First-principles data

gaseous SiMe3(Me-amd)⁺, doublet, cation of: (N,N'-dimethylacetamidinato)trimethylsilane / ωB97X-D3(BJ) / largest C-Si-N angle 155 degrees / N-Si-N angle 52 degrees